{"formula": "the reaction SiBr2Cl2* → SiBr2Cl* + Cl* on Si-terminated C54-TiSi2(111)", "xc": "harmonic transition-state theory on RPBE//rev-vdW-DF2", "remark": "the reactant is unbound in this method, so this means little", "log10 of the forward rate constant in s⁻¹ (200 °C)": 3.9, "log10 of the forward rate constant in s⁻¹ (300 °C)": 5.4, "log10 of the forward rate constant in s⁻¹ (400 °C)": 6.5}
{"formula": "CH2C(O)CHCCHC adsorbed on Ru(0001)", "xc": "rev-vdW-DF2", "shortest bond from adsorbate C to surface Ru [Å]": 2.00, "shortest bond from adsorbate O to surface Ru [Å]": 2.03, "longest C-C bond length within the adsorbate [Å]": 1.46, "C-O bond length within the adsorbate [Å]": 1.32}
{"formula": "solution-phase reaction HF + [SnF(OH)5]²⁻ → H2O + [SnF2(OH)4]²⁻ (solvent: water)", "xc": "ωB97M-V/SMD//B3LYP-D4 with 12 explicit outer waters plus a DLPNO-CCSD(T) correction found without them", "remark": "not checked against measurements, and ωB97M-V/SMD's mean absolute error on binding constants is 1.8 log units", "log10 of the equilibrium constant at 25 °C": 6.4}
{"formula": "a free-standing (100) film of 6 cation layers cut from monoclinic (P21/c) HfO2", "case": "in-plane lattice relaxed, with areas as cut, bare", "xc": "one-shot HSE06 on r²SCAN+rVV10 orbitals and geometries", "remark": "not checked against measurements; the k-mesh can miss a band edge", "electron affinity (from the bulk band edge, mean of both faces) [eV]": 2.92}
{"formula": "one platinum atom incorporated on the aluminum sublattice of NiAl at 2.1 Å below the Al/Ni-terminated (110) face", "xc": "r²SCAN+rVV10 on rescaled rev-vdW-DF2 geometries", "remark": "the same calculation in rev-vdW-DF2 missed its lab check on pure metals", "substitution energy (Pt taken from solid Pt, Al returned to solid Al) [eV]": 0.95, "segregation energy (from the like site 4.2 Å deep, negative if this site is favored) [eV]": 0.17}
{"formula": "CHCHCHC* → CHCHC* + CH* on the Si-terminated ZrSi2(021) surface (c < a < b)", "xc": "harmonic transition-state theory on r²SCAN+rVV10//rev-vdW-DF2", "remark": "the same calculation in rev-vdW-DF2 missed its lab check on barriers", "log10 of the forward rate constant in s⁻¹ (200 °C)": -0.1, "log10 of the forward rate constant in s⁻¹ (300 °C)": 2.3, "log10 of the forward rate constant in s⁻¹ (400 °C)": 3.9, "log10 of the backward rate constant in s⁻¹ (300 °C, per site at unit coverages)": -5.5}
{"formula": "N_O in amorphous In-Ga-Zn-O (In:Ga:Zn = 10:1:1)", "case": "O site, first-shell In at 2.09, 2.15, 2.26 and 2.42 Å in the undefected cell", "xc": "HSE06", "remark": "a learned potential made the glass; not checked against measurements, and a related check on crystals missed; the RPA puts such levels lower in energy; one site in one model; includes a lasting rearrangement of the glass", "transition level below conduction band (+1/-1) [eV]": 0.39}
{"formula": "initially bare Si(100), with buckled dimers (p(2×2)), then modified (added Cl: 8.5 per nm²)", "case": "recoil ejection of SiCl3 from the surface, kick along the outward normal to the group SiCl3 as a whole, which has 1 Si-Si bond to the surface and whose Si lies 1.35 Å below the highest atom, 1.18 nm² cell at 0 K, one trajectory after a recoil of 3.378 eV", "xc": "r²SCAN molecular dynamics", "remark": "may be off, as the trajectory didn't conserve energy well", "magnetic moment within the SiCl3's atomic spheres (at 23.68 fs) [μB]": 0.00, "magnetic moment within the SiCl3's atomic spheres (at 51.5 fs) [μB]": 0.00, "magnetic moment within the SiCl3's atomic spheres (at 87.27 fs) [μB]": 0.00, "magnetic moment within the SiCl3's atomic spheres (at 158.82 fs) [μB]": 0.39, "magnetic moment within the SiCl3's atomic spheres (at 425.12 fs) [μB]": 0.53}
{"formula": "adsorbate-free Ir (111) facet", "case": "N atom (in C6H18N3Sn; bonded to 2 C and Sn, and to Ir of the surface; one of 2 alike) of reacted Sn(NMe2)4 (split into C6H18N3Sn (on Ir) and C2H6N (on Ir)), at a coverage of 0.98/nm²", "xc": "PBEsol ΔSCF on r²SCAN+rVV10 geometries", "remark": "not checked against measurements; other products may be lower", "core-level N 1s binding-energy shift (relative to N bonded to 2 C and Sn in gaseous Sn(NMe2)4, after adding the adsorbate-free surface's work function) [eV]": 0.82}
{"formula": "Ti(CH3CH(CH2)CH3)(CH3)Cl2 adsorbed on Al-terminated Al3Ti(110)", "xc": "rev-vdW-DF2", "shortest bond from adsorbate Ti to surface Ti [Å]": 2.70, "shortest bond from adsorbate Ti to surface Al [Å]": 2.80, "shortest bond from adsorbate C to surface Al [Å]": 2.12, "shortest bond from adsorbate Cl to surface Al [Å]": 2.39, "longest Ti-C bond length within the adsorbate [Å]": 2.49, "longest C-C bond length within the adsorbate [Å]": 1.55}
{"formula": "bare Cu(111)", "case": "(cyclopentadienyl)tris(dimethylamido)hafnium adsorbed on a full inhibitor layer of trichloro(propyl)silane (bound by Si(nPr)Cl3 → SiC3H7Cl2* + Cl*; 2.0 per nm²), 1.48 nm² cell, gas at 10 Pa", "xc": "transition-state theory on rev-vdW-DF2//r²SCAN+rVV10", "remark": "not checked against measurements; with estimated vibrations", "log10 of the equilibrium fractional coverage by the intact molecule, ignoring reactions (250 °C)": -8.9}
{"formula": "low quartz (SiO2)", "case": "hydrogen-aluminum pair (H(i)–Al(Si)), charge -1, spin 1/2, about C1 symmetry, nucleus: O with 1 Si at 1.57 Å and 1 Al at 1.73 Å, 2.42 Å from the atom with the most spin", "xc": "HSE06", "remark": "this charge is never the stable one", "principal ¹⁷O hyperfine value (smallest in size) [MHz]": -5.43, "principal ¹⁷O hyperfine value (middle in size) [MHz]": -5.49, "principal ¹⁷O hyperfine value (largest in size) [MHz]": -22.2, "core-polarization part of the isotropic ¹⁷O hyperfine coupling [MHz]": 4.23}
{"formula": "ZrO2 glass", "case": "one H2 molecule, one amorphous cell, at its Zr4O4 ring bottleneck, nearest atom 0.8 Å from the center in the gas-free matrix, minimum penetrant–matrix distance H–O 1.92 Å", "xc": "r²SCAN+rVV10", "remark": "not checked against measurements; a learned potential made the glass; bonds of the glass change; for the intact gas, which may also react with the glass", "barrier to permeation (highest point of the easiest path through the glass, relative to the free gas) [eV]": 2.02, "barrier to diffusion (highest point of the easiest path through the glass, relative to the lowest site) [eV]": 1.97, "zero-point correction to the barrier to permeation [eV]": 0.18}
{"formula": "gas-phase dissociative ionization e⁻ + Ni(CO)2(NCMe) → Ni(CO)(NCMe) + CO⁺ + 2 e⁻", "case": "NCMe: acetonitrile", "xc": "ωB97M-V//ωB97X-D3(BJ)", "remark": "not checked against measurements", "thermochemical threshold energy at 0 K [eV]": 15.27}
{"formula": "hexagonal La2O3", "sg": "P-3m1", "case": "oxygen divacancy (V(O)–V(O)), charge +1, spin 1/2, on the O site with 6 La at a mean 2.73 Å and the O site with 4 La at a mean 2.39 Å, about Cs symmetry, nucleus: La with 6 O at 2.35 to 2.71 Å, with the most spin", "xc": "HSE06", "remark": "hardly checked against measurements for such a metal; the orbital term is left out, and may be large; the isotropic part lacks core polarization", "principal ¹³⁹La hyperfine value (smallest in size) [MHz]": 191, "principal ¹³⁹La hyperfine value (middle in size) [MHz]": 196, "principal ¹³⁹La hyperfine value (largest in size) [MHz]": 266}
{"formula": "2H-AlN", "case": "iron at an interstitial site", "xc": "DD-RSH-CAM", "distance from the Fe atom to its nearest neighbour, N (charge +3) [Å]": 1.95, "distance from the Fe atom to its nearest neighbour, N (charge +2) [Å]": 2.02, "distance from the Fe atom to its nearest neighbour, N (charge +1) [Å]": 2.08, "distance from the Fe atom to its nearest neighbour, N (charge 0) [Å]": 2.08}
{"formula": "free-standing (100) slab of antipolar orthorhombic (Pbca) Hf0.5Zr0.5O2 with 6 cation layers", "case": "(hkl) in the 10.0 × 5.2 × 5.1 Å cell setting, Hf/Zr ordered in alternate planes, in-plane ε_xx = ε_yy = +3%, no adsorbates", "xc": "r²SCAN+rVV10", "remark": "the same calculation in HSE06 missed its lab check; the k-mesh can miss a band edge", "ionisation energy (from the bulk band edge, mean of both faces) [eV]": 7.97}
{"formula": "rhodium cluster (n = 3) on a bare ZrN(100) substrate", "case": "most favorable adsorption geometry found, cluster unreacted with the surface", "xc": "PBEsol", "remark": "the same calculation in r2SCAN+rVV10 missed its lab check", "binding energy per atom against isolated adatoms (positive if bound) [eV]": 0.40, "energy to detach one atom as an isolated adatom [eV]": 0.55, "energy per atom relative to the bulk metal [eV]": 1.04, "binding energy per atom against free atoms (positive if bound) [eV]": 5.63}
{"formula": "Ga5Ca3", "sg": "Cmcm", "case": "r2SCAN-relaxed structure, a < b < c", "xc": "HSE06", "ballistic conductance per area (across the (001) plane) [×10¹⁵ S/m²]": 0.179, "ballistic conductance per area (across the (100) plane) [×10¹⁵ S/m²]": 0.340, "ballistic conductance per area (across the (010) plane) [×10¹⁵ S/m²]": 0.153, "ballistic conductance per area (across the (110) plane) [×10¹⁵ S/m²]": 0.318, "ballistic conductance per area (across the (101) plane) [×10¹⁵ S/m²]": 0.330, "ballistic conductance per area (across the (011) plane) [×10¹⁵ S/m²]": 0.165}
{"formula": "bare (110) face of tungsten", "case": "reaction HfCp2Cl2 → Hf(C5H5)2Cl* + Cl* (HfCp2Cl2 = dichlorobis(cyclopentadienyl)hafnium) at a full inhibitor layer of (dimethylamino)trimethylsilane (bound by SiMe3(NMe2) → SiC5H14N* + ½ H2; 2.0 per nm²), surface cell area 1.48 nm², p = 10 Pa", "xc": "transition-state theory on optB88-vdW//r²SCAN+rVV10", "remark": "not checked against measurements; its electronic state is in doubt; the inhibitors move aside, over an unknown barrier; with estimated vibrations", "log10 of the rate constant of the reaction from the adsorbed state in s⁻¹ (250 °C)": 2.0}
{"formula": "gaseous AlFI", "case": "name: fluoroiodoaluminium", "xc": "binary-encounter-Bethe (BEB) theory on Hartree-Fock orbitals with an ωB97M-V threshold", "remark": "not checked against measurements", "electron-impact ionization rate coefficient (Maxwellian electrons, kT = 2 eV) [m³/s]": 4.9e-16, "electron-impact ionization rate coefficient (Maxwellian electrons, kT = 3 eV) [m³/s]": 3.3e-15, "electron-impact ionization rate coefficient (Maxwellian electrons, kT = 5 eV) [m³/s]": 1.8e-14, "electron-impact ionization rate coefficient (Maxwellian electrons, kT = 10 eV) [m³/s]": 7.7e-14}
{"formula": "non-crystalline In–Ga–Zn oxide with [In]:[Ga]:[Zn] = 3:1:2", "case": "Zn atom (with a share of the trapped electrons; neighbours O at 1.98, 1.99 and 2.04 Å; nearest metal Ga at 2.42 Å; 2.37 Å from the defect) at interstitial H (charge -1; as a hydroxyl; nearest metals Zn at 2.4 Å, Zn at 2.4 Å, Zn at 2.5 Å, In at 2.8 Å and In at 2.9 Å)", "xc": "r2SCAN", "remark": "such values missed their lab check; a learned potential made the glass; metals trap two of the electrons, and in HSE06 such forms are almost never as stable as charge +1; the sign means little, as η is near 1", "quadrupole coupling C_Q of ⁶⁷Zn [MHz]": -11.4, "field-gradient asymmetry η": 0.97}
{"formula": "the gas-phase ion-pair formation e⁻ + IrCl(CO)2 → Ir(CO)2⁺ + Cl⁻ + e⁻", "xc": "CCSD(T)//ωB97X-D3(BJ)", "remark": "not checked against measurements; a ground state's spin is unsure", "thermochemical threshold energy at 0 K [eV]": 8.85}
{"formula": "SiO2 on 4H-SiC(1-100)", "case": "O atom (bonded to 2 Si at 1.64 to 1.65 Å with an angle of 127°; 5.4 Å into the amorphous SiO2 from the interface) in a stack", "xc": "r²SCAN ΔSCF on HSE06 geometries", "remark": "atoms' shifts narrowly missed their lab check; one small model of the interface", "core-level O 1s binding-energy shift (relative to the mean line inside the amorphous SiO2) [eV]": -0.07}
{"formula": "N_O in amorphous In-Ga-Zn-O (In:Ga:Zn = 1:3:2)", "case": "on the oxygen site formerly bound to gallium at 1.84 and 2.01 Å and to zinc at 1.98 and 2.16 Å, Fermi energy at the conduction band edge, with respect to ½N2 and ½O2", "xc": "DD-PBE0", "remark": "a learned potential made the glass; not checked against measurements, and a related check on crystals missed; a single hole may be bound too weakly; one site in one model", "formation energy (charge 0) [eV]": 4.61}
{"formula": "4H-SiC", "case": "iridium at an interstitial site, M_tot = 1 μ_B at q = +2, M_tot = 0 μ_B at q = +1, metastable state at q = +1", "xc": "HISS", "remark": "one charge is never the lowest (negative U); a lower electronic state was found; other motions may carry the capture; such barriers missed their lab check, and real ones can be far lower", "Marcus capture barrier (electron capture at charge +2) [eV]": 0.29}
{"formula": "Σ53 (6-41)[11-2] symmetric tilt grain boundary in CsCl-type RhAl", "xc": "r2SCAN", "radius of the largest interstitial hole, to the nearest nucleus [Å]": 2.25}
{"formula": "the Σ19 (532)[-111] symmetric tilt grain boundary in bcc Mo", "xc": "RPBE", "remark": "not checked against measurements", "work of separation [J/m²]": 4.03}
{"formula": "amorphous Al2O3 with 7.2 OH/nm²", "case": "reaction O-H* + Ru(tmm)(CO)3 → O-Ru(CO)3(tmm·H)* (Ru(tmm)(CO)3 = tricarbonyl(trimethylenemethane)ruthenium) at a full inhibitor layer of butylphosphonic acid (bound by BuPO3H2 + OH* → PC4H10O3* + H2O; 5.4 per nm²), less one molecule per cell,, surface cell area 1.11 nm², p = 10 Pa", "xc": "transition-state theory on rev-vdW-DF2//r²SCAN+rVV10", "remark": "not checked against measurements; from a constrained structure, not a true saddle; one patch of a glass that a learned potential made; the final products' energy is unknown; the reference layer relaxed to a lower form; the slab has a lower form; with estimated vibrations", "log10 of the net rate per site in s⁻¹, ignoring competing reactions (150 °C)": -86.6, "log10 of the net rate per site in s⁻¹, ignoring competing reactions (250 °C)": -70.4, "log10 of the net rate per site in s⁻¹, ignoring competing reactions (350 °C)": -59.4}
{"formula": "rutile TiO2 supercell (8 formula units) containing 1 interstitial Li plus 1 Sc substituting for Ti", "case": "most stable of the configurations tested, unstressed P1 structure, axes as in ideal rutile with a ≤ b", "xc": "r²SCAN+rVV10", "remark": "this method missed its lab check; functionals disagree on whether it's polar; the cell is polar, so this may be a frozen ferroelectric's response; undoped rutile TiO2 comes out much too soft", "soft-mode frequency along a [cm-1]": 43, "soft-mode frequency along b [cm-1]": 43, "soft-mode frequency along c [cm-1]": 54, "soft-mode share of the ionic permittivity along a": 0.50, "soft-mode share of the ionic permittivity along b": 0.17, "soft-mode share of the ionic permittivity along c": 0.18}
{"formula": "amorphous SiO2 with a monoclinic HfO2(001) overlayer", "case": "O atom (bonded to 3 Si at 1.82 to 1.83 Å; 5.0 Å from the defect's centre; 3.3 Å into the amorphous SiO2 from the interface) at an O vacancy (charge +2; 0.5 Å into the monoclinic HfO2 from the interface) in a stack", "xc": "PBEsol ΔSCF on HSE06 geometries", "remark": "atoms' shifts narrowly missed their lab check; one small model of the interface; atoms move off their sites; includes this model's interface dipole", "final-state (screening) part of the O 1s shift (relative to the mean line inside the monoclinic HfO2 without the defect) [eV]": 0.92}
{"formula": "HfO2 film on the GaN(0001) substrate", "case": "Hf atom (bonded to 8 O at 2.09 to 2.74 Å; 3.0 Å into the amorphous HfO2 from the interface at the N face (000-1) of GaN) in a stack", "xc": "PBEsol ΔSCF on HSE06 geometries", "remark": "atoms' shifts narrowly missed their lab check; one small model of the interface; the frozen core made Hf's shifts 21% too large in test molecules", "core-level Hf 4f binding-energy shift (relative to the mean line inside the amorphous HfO2) [eV]": 0.60, "initial-state part of the Hf 4f shift (relative to the mean line inside the amorphous HfO2) [eV]": 0.67, "final-state (screening) part of the Hf 4f shift (relative to the mean line inside the amorphous HfO2) [eV]": -0.07}